near-interface N–H complex (N on the Si site) in SiO2/Si(001), 2.8 angstroms inside the silicon from interface 1
functional: DFT-r2SCAN
remark: one site in one model; shallow levels aren't counted
single stable charge state over the full range of EF in the Si gap: 0.00 e